Calculated properties

Within rev-vdW-DF2, solid Er(iPr-guan)3 (molecular crystal, space group P-1, 2 formula units per primitive cell) (remark: this method missed its lab check on differences between like compounds; this functional's sublimation energies depend on the pseudopotentials) is found to have an enthalpy of sublimation at 298 K of 147.4 kJ/mol.

Within rev-vdW-DF2, solid Ba(C5Me5)2(C4H13N3) (C4H13N3 has SMILES NCCNCCN) (molecular crystal, SG C2/c, 4 f.u./primitive cell, disordered structure treated as ordered) (remark: this method missed its lab check on differences between like compounds; this functional's sublimation energies depend on the pseudopotentials) is found to have an enthalpy of sublimation at 298 K of 169.3 kJ/mol.